Simulation summary

chalcopyrite AgAlS<sub>2</sub> in #122, lead on the aluminum site, site fraction 1/8 by DD-PBE0 (remark: doubtful) => total magnetization of the cell 0.500 μ_B, maximum local spin moment 0.065 μ_B
S8 Ti1 V1 Zr2 in #10, chlorine on the sulfur site (site 4 of 4), site fraction 1/16 by r²SCAN+D3(BJ) => density of states N(E) averaged over approximately E<sub>F</sub> ± 0.4 eV 0.158 states/eV per atom, spin polarization around the Fermi energy 88.01 %, total magnetization of the cell 3 μ_B, maximum local spin moment 1.660 μ_B
Ti2SnS2SeTe3 in P1 by rev-vdW-DF2 => average volume per atom 26.1 Å^3/atom
Cu2 Yb1 in #194, palladium on the copper site (site 1 of 2), site fraction 1/24 by LDA (remark: doubtful) => density of states N(E) averaged over approximately E<sub>F</sub> ± 0.4 eV 0.475 states/eV per atom
Ta6AlGe in Pm-3, neutral C interstitial, 32-atom cell, from the pure elements by PET-OMat-S (machine-learned potential) => defect formation energy 0.86 eV
H-phase Ti<sub>2</sub>AlC, sulfur on the carbon site, site fraction 1/8 by PBEsol => density of states N(E) averaged over approximately E<sub>F</sub> ± 0.4 eV 0.433 states/eV per atom
Cu2 Mg3 Rh1 in #164, neutral magnesium-on-copper antisite, supercell size: 36 atoms by HSE06 => density of states N(E) averaged over approximately E<sub>F</sub> ± 0.4 eV 0.339 states/eV per atom
Sr3B2O6 in R-3c, Ga substituting for B, 1 in 8 by r²SCAN+D3(BJ)-ATM => substitutional energy 3.28 eV